DFT results

CeOF2 [P4/mmm]
functional: r²SCAN
distance to the next valence band: 0.95 eV